DFT results

| Crystal | Symmetry | Case | Theory | Remark | Result |
|---|---|---|---|---|---|
| CuAl₂ (copper dialuminide) | #140 | interstitial C atom (Cᵢ), energetically preferred site, surrounded by 4 Al, C chemical potential set by diamond | RPBE on rescaled r²SCAN geometries | not checked against measurements | solution energy (without zero-point energy) 1.13 eV |
| a-C:H with a hydrogen content of 36 at.% (simulation cell C₉₆H₅₄) | - | one Ne atom, most favorable site in one cell, center to nearest glass atom 2.61 Å before insertion, shortest contact after insertion 2.61 Å for Ne–H | PBE0-D3(BJ) on r²SCAN+rVV10 geometries | not checked against measurements; the glass is a bond-switching model | solution energy (from the free gas, negative if bound) -0.09 eV |
| Be interstitial in hydrogenated amorphous silicon carbonitride (a-SiCN:H, 39 at.% H) | - | q = +1, midgap Fermi level, mean over the most stable site in each supercell | PBEsol on r²SCAN geometries | not checked against measurements; the glass is a bond-switching model; charge or spin leaves the guest in some cells | solution energy (against bulk Be) 1.39 eV; solution energy (against a free Be atom) -2.59 eV |
| an extra In atom in amorphous SiO2 of low density | - | charge 0, mean over cells' lowest sites | HSE06 on r²SCAN geometries | not checked against measurements; the glass is a bond-switching model | solution energy (against a free In atom) -0.07 eV |
| SiO₂ with an amorphous structure | - | one NO molecule, most favorable site in one cell, center to nearest glass atom 2.96 Å before insertion, shortest contact after insertion 2.77 Å for N–O | rev-vdW-DF2 on r²SCAN+rVV10 geometries | not checked against measurements; a learned potential made the glass; the search can miss sites where the gas takes an electron or reacts | solution energy (from the free gas, negative if bound) -0.28 eV |
| Ta (tantalum metal) | #229 | interstitial Ru atom (Ruᵢ) | r2SCAN | not checked against measurements | solution energy (against bulk Ru) 2.92 eV |
| TiAl₃ (titanium trialuminide) | #139 | substitutional Sn impurity at the Al site (SnAl), lowest-energy inequivalent site | PBEsol on r²SCAN geometries | not checked against measurements | solution energy (against bulk Sn and bulk Al) 0.25 eV |
| Al₃Sc (scandium trialuminide) | #221 | P at a vacancy trap on the Sc sublattice, P adjacent to 8 Al and 1 Sc, including the cost of creating the vacancy, PH₃ as P source with H₂ as by-product, elemental reservoir for the removed Sc | PBEsol on rescaled r²SCAN geometries | not checked against measurements | solution energy (without zero-point energy) 2.71 eV; solution energy (with zero-point energy from r2SCAN) 2.52 eV |